Calculated properties

With r2SCAN meta-GGA, we obtain for the Ti4AlSiN2(11-20) surface (#187) (film thickness 4.4 Å) a work function of 3.4 eV.
With r2SCAN meta-GGA, we obtain for the (0001) surface of BaAu3Bi3 (P63/m) (12.0 Å film) a work function of 3.7 eV.
Calculations on the (11-20) surface of Ta2WN3 (P-6m2) (5.8 Å film) with r2SCAN meta-GGA yield a work function of 4.6 eV.
Calculations on the (100) surface of MgSc2Ge2 (P4/mbm) (13.9 Å film) with HSE06 hybrid DFT yield a work function of 3.3 eV.
Calculations on the Ca2Pd6Si(0001) surface (#166) (film thickness 10.1 Å) with r2SCAN meta-GGA yield a work function of 4.5 eV.
Calculations on the Ti5Mn4Cu(110) surface (#123) (film thickness 8.4 Å) with WC (remark: doubtful) yield a work function of 3.8 eV.
Calculations on the ordered Hf0.8Zr0.2C(100) surface (#87) (film thickness 14.6 Å) with DFT (PBEsol) yield a work function of 3.8 eV.
Calculations on a film, in (10-10) orientation, of Mg3Ir2PdIn3 (with a thickness of about 13 Å, orientation given in the ordered crystal's own axes) with optB86b-vdW yield a work function of 4.3 eV.